Zr₃NbAl₂C₂ (P3m1, No. 156), neutral Zr_Nb defect, 32-atom cell | HISS | density of states within about 0.4 eV of the Fermi level: 0.279 states/eV per atom
Sn₂InSbTe₅ (P2₁, No. 4), sheet, 2 layers | rVV10 | cleavage energy: 0.8 J/m²
A15 Fe, (001) surface, 11.6 Å film | r2SCAN+rVV10 | density of states within about 0.2 eV of the Fermi level: 0.737 states/eV per atom | spin polarisation near the Fermi level: -66.12 % | largest spin moment on one atom: 3.092 μB
Na₆CdGe₂ (C2/m, No. 12), Sb_Cd defect, 1 in 4 | HSE06 hybrid DFT | substitution energy: 0.2 eV
Zn2SnGeN4 (Pc) | PET-OMat-S+D3(BJ) (machine-learned potential) | energy of formation: -0.2 eV per atom
Pd13Pt2Au18 (C2), far pair | MACE-MPA-0 (machine-learned potential) | interaction energy of the pair (negative for attraction): 0.070 eV
MgZnO₂ (Pna2₁, No. 33), (100) surface, 11.3 Å film | PBEsol+D3 | ionization potential: 5.5 eV
La₂Au₆Al (P3̄m1, No. 164), (112̄0) surface, 9.4 Å film | HSE06 hybrid DFT | calculated band gap: 0.0 eV
CaRhGa₃ (I4mm, No. 107), (100) surface, 12.6 Å film | r2SCAN meta-GGA | calculated band gap: 0.0 eV
CsIrS2 (P63/mmc), neutral S vacancy, 32-atom cell | AK13 | calculated widest gap near the Fermi level: 1.009 eV | calculated gap between filled and empty levels: 1.009 eV
L12-ordered CoPt₃, Hf_Pt defect, 1 in 24 | r2SCAN+rVV10 | density of states within about 0.4 eV of the Fermi level: 0.734 states/eV per atom | spin polarisation near the Fermi level: -24.66 % | largest spin moment on one atom: 2.268 μB
CsRbO (R3m, No. 160) | r2SCAN meta-GGA (remark: doubtful: it relaxed to a cell whose proportions differ from the given one's by over 8%; without LO-TO splitting) | top optical phonon: 257 cm⁻¹